First-principles data

CuInCrTe3 (space group No. 11) by r2SCAN+rVV10 => cell volume per atom 25.3 Å³ per atom
rhombohedral lanthanum orthoferrite by r2SCAN+U => principal EFG component Vzz at the O site 3.54 ×10²¹ V/m², electric field gradient asymmetry η at the oxygen nucleus 0.45, modulus of the oxygen nuclear quadrupole coupling e²Qq/h 2.19 MHz, highest-frequency O NQR line 0.633 MHz
Pb3SnCl8 (space group No. 5) by r2SCAN+rVV10 => principal EFG component Vzz at the Sn site 7.55 ×10²¹ V/m², electric field gradient asymmetry η at the tin nucleus 0.97
ordered WTe0.5S1.5 (space group No. 187) by r2SCAN+rVV10 => principal EFG component Vzz at the Te site -12.9 ×10²¹ V/m², electric field gradient asymmetry η at the tellurium nucleus 0.00